Computed values

Task: estimate the r²SCAN+rVV10 result for the band of the O-H stretch of weakly hydrogen-bonded OH bonded to Si (one mode per cell) at the reacting site after the step O-H* + Hf(OiPr)4 → O-Hf(OiPr)3* + iPrOH on α-cristobalite SiO2(101) slab bearing 4.9 single silanols (≡Si-OH) per square nanometer of surface (cell area 1.6 nm²) (remark: not checked against measurements; the product may have lower forms).
Answer: integrated IR absorption intensity per cell, polarised along the surface normal 10 km/mol